DFT results

- HfFe4Rh (F-43m): r²SCAN electric field gradient (EFG) V<sub>zz</sub> at hafnium nuclei 0.00 ×10²¹ V/m², electric field gradient (EFG) V<sub>zz</sub> at iron nuclei -6.15 ×10²¹ V/m², Fe-site field-gradient asymmetry parameter 0.00, electric field gradient (EFG) V<sub>zz</sub> at rhodium nuclei 0.00 ×10²¹ V/m²
- monoclinic Ca<sub>2</sub>HfNbAs<sub>4</sub> (P2/m, no. 10): r²SCAN unscreened free-electron (Drude) plasma energy 3.25 eV, minimum unscreened ħω_p over polarizations 2.07 eV, ħω of the lowest plasmon 17.26 eV, fraction of incident sunlight absorbed by an opaque specimen 59 %, visible light transmission (VLT) through a 10 nm film 44 %, hyperbolic spectral bandwidth Δ(ħω) 0.00 eV
- TaNi9Sb2 (P4/mmm): r²SCAN product of resistivity and electron mean free path along the least favourable axis 76.9 ×10⁻¹⁶ Ω m²
- monoclinic Rb<sub>2</sub>PbSeS (P2<sub>1</sub>/m, no. 11): r2SCAN+rVV10 electron effective mass for density of states calculations 1.8 m_e, effective density of states at the conduction band edge at 300 K 5.9e+19 per cm³, E<sub>CB2</sub> − E<sub>CB1</sub> 0.91 eV, effective mass (holes) 1.1 m_e, density-of-states mass m<sub>d</sub>* for holes 2.4 m_e, hole effective density of states (Nv) at 300 K 9.1e+19 per cm³